Hg4Br3Cl3I2 (Fmm2) by r2SCAN+D4 (remark: doubtful: it includes the strain energy of another functional's geometry) → ΔH_mix relative to Hg2Br3I (Pmm2) and Hg2Cl3I (Pmm2) 3.734 meV per atom